Compound  Symmetry  System  Method  Remark  Result
Ti$_4$GeSi  P4/mcc  -  HSE06  -  density of states within about 0.4 eV of the Fermi level 0.381 states/eV per atom
Ba$_4$Au$_3$Zn  Pmm2  neutral zinc vacancy (V$_{Zn}$), supercell size: 32 atoms  HSE06  -  density of states within about 0.4 eV of the Fermi level 0.663 states/eV per atom
LaY$_5$Sb$_6$  C2/m  -  WC  -  density of states within about 0.4 eV of the Fermi level 0.171 states/eV per atom
MgZr$_4$Cu  P4/mmm  substitutional aluminum on the magnesium site (Al$_{Mg}$), 1 out of 4  r2SCAN+SOC  -  density of states within about 0.4 eV of the Fermi level 0.828 states/eV per atom
ScB4  P4/mbm  -  PBEsol  -  density of states within about 0.4 eV of the Fermi level 0.134 states/eV per atom
ZrTaMo$_2$S$_8$  Pmm2  -  GFN1-xTB (tight binding)  doubtful: it relaxed to a cell whose proportions differ from the given one's by over 8%  density of states within about 0.4 eV of the Fermi level 0.604 states/eV per atom
SnGe3C2  P3m1  neutral C vacancy (next to 1 Ge and 3 Sn), 24-atom cell  PBEsol  -  density of states within about 0.4 eV of the Fermi level 0.220 states/eV per atom
Au$_6$Cu$_2$Ga  C2/m  -  HSE06  -  density of states within about 0.4 eV of the Fermi level 0.232 states/eV per atom
RuCo$_5$Al$_6$  Cmmm  substitutional nickel on the cobalt site (Ni$_{Co}$) (site 3 of 3), dopant: Ni, 5%  PBEsol  -  density of states within about 0.4 eV of the Fermi level 0.362 states/eV per atom
In4GaAlSb6  C2  Sn substituting for In (site 1 of 4), 12.5% Sn  rev-vdW-DF2  -  density of states within about 0.4 eV of the Fermi level 0.416 states/eV per atom
MgAg$_2$Cu  I$\bar{4}$m2  neutral hydrogen interstitial defect (H$_{i}$), supercell size: 36 atoms  r2SCAN  -  density of states within about 0.4 eV of the Fermi level 0.265 states/eV per atom
Ti$_2$AlO  P6$_3$/mmc  neutral titanium vacancy (V$_{Ti}$), supercell size: 32 atoms  r2SCAN  -  density of states within about 0.4 eV of the Fermi level 0.569 states/eV per atom
Zr$_5$Ta$_3$C$_4$  Cm  -  HSE06  -  density of states within about 0.4 eV of the Fermi level 0.442 states/eV per atom; highest zone-centre vibration of the computed cell 683.1 cm⁻¹
MgAgCu  P4/nmm  Zn substituting for Cu, 1 in 8  SCAN+rVV10  -  density of states within about 0.4 eV of the Fermi level 0.264 states/eV per atom
CuAl7  P1  neutral Cu-on-Al antisite (next to 12 Al), 32-atom cell  r2SCAN+D4  -  density of states within about 0.4 eV of the Fermi level 0.316 states/eV per atom
TiBiAl$_2$O$_6$  R3  neutral oxygen vacancy (V$_{O}$) (site 2 of 2), supercell size: 40 atoms  r2SCAN  doubtful: the cells may differ in a second way, such as a distortion that only some of them made, so their differences needn't come from the stated change  density of states within about 0.4 eV of the Fermi level 0.058 states/eV per atom
LaIrPtGa$_2$  Cmme  -  PBEsol  -  density of states within about 0.4 eV of the Fermi level 0.518 states/eV per atom
Ni$_6$Zn$_2$C  P4/mmm  substitutional nitrogen on the carbon site (N$_{C}$), 1 out of 4  BEEF-vdW  -  density of states within about 0.4 eV of the Fermi level 0.635 states/eV per atom
HfPtGa  P$\bar{6}$2c  substitutional tin on the gallium site (Sn$_{Ga}$), 1 out of 12  LDA  -  density of states within about 0.4 eV of the Fermi level 0.341 states/eV per atom
CaPd2Ag4  I4/mmm  -  PBEsol  -  density of states within about 0.4 eV of the Fermi level 0.343 states/eV per atom
MgCu3Zn2  P63/mmc  -  r2SCAN  -  density of states within about 0.4 eV of the Fermi level 0.235 states/eV per atom
Ta$_3$NiS$_6$  P6$_3$22  substitutional manganese on the nickel site (Mn$_{Ni}$), 1 out of 4  PBEsol  -  density of states within about 0.4 eV of the Fermi level 0.485 states/eV per atom; spin polarisation near the Fermi level 0.03 %
Ti5Co6Zn  Immm  -  PBEsol  -  density of states within about 0.4 eV of the Fermi level 0.888 states/eV per atom; spin polarisation near the Fermi level 16.26 %; shear modulus (Hill average) 69.84 GPa; Young's modulus (Hill average) 185.7 GPa; largest spin moment on one atom 0.656 μB; Poisson's ratio (Hill average) 0.329
TiMoN  P4/nmm  -  r2SCAN  -  density of states within about 0.4 eV of the Fermi level 0.530 states/eV per atom; shear modulus (Hill average) 135.3 GPa; Young's modulus (Hill average) 346.0 GPa; elastic constant C11 454.8 GPa; elastic constant C12 108.9 GPa; elastic constant C13 184.3 GPa